Simulation summary

r2SCAN run on CaF2-type NiSi2, Ta dopant on a Ni site, substituted fraction x = 1/8 finished: density of states N(E) averaged over approximately E_F ± 0.4 eV = 0.338 states/eV per atom
HSEsol run on W2Ru2Cu3Ni in Fmmm finished: density of states N(E) averaged over approximately E_F ± 0.4 eV = 0.499 states/eV per atom
MVS run on Ca5SbP2 in Fmmm finished: density of states N(E) averaged over approximately E_F ± 0.4 eV = 0.272 states/eV per atom
HSE06 run on Tc2P3 in C2/m, neutral P vacancy (site 3 of 3), supercell size: 30 atoms finished: density of states N(E) averaged over approximately E_F ± 0.4 eV = 0.283 states/eV per atom
AM05 run on TiNbWRu in Pmmm finished: density of states N(E) averaged over approximately E_F ± 0.4 eV = 0.629 states/eV per atom
optB88-vdW run on Pd9ZnBi2 in P4/mmm, Cd dopant on a Pd site (site 4 of 4), 5.56% Cd-doped finished: density of states N(E) averaged over approximately E_F ± 0.4 eV = 0.410 states/eV per atom
WC run on ZrTiZnGa in I-4m2, Li dopant on a Ga site, 20% Li-doped finished: density of states N(E) averaged over approximately E_F ± 0.4 eV = 0.812 states/eV per atom
BLYP run on BaPd2PSb in I4/mmm finished: density of states N(E) averaged over approximately E_F ± 0.4 eV = 0.417 states/eV per atom